DFT results

r2SCAN+rVV10 run on unsupported 6-cation-layer HfO2 (100) slab cleaved from the monoclinic P21/c phase, HF adsorbed on both faces, 1 per 27 Å² on each (remark: not checked against measurements) finished: average bond length of surface OH bridging 2 metal atoms = 2.10 Å, average Bader charge on surface OH groups coordinated to 2 metal atoms = -0.63 e